First-principles data

DFT-LDA gives MnFeIn4O8 in F-43m, no. 216 (remark: not the ground state) a total magnetic moment per atom of 0.65 μB per atom.

DFT (PBEsol) gives B19 TiAu in Pmma, no. 51 a total magnetic moment per atom of 0.25 μB per atom.